{"compound": "YCo2P2", "space_group": "I4/mmm", "method": "HSE12s", "computed band gap [eV]": 0.00}
{"compound": "PtNO2F6", "space_group": "Cmmm", "method": "r²SCAN+D3(BJ)", "remark": "without LO-TO splitting", "highest zone-center phonon [cm⁻¹]": 2446}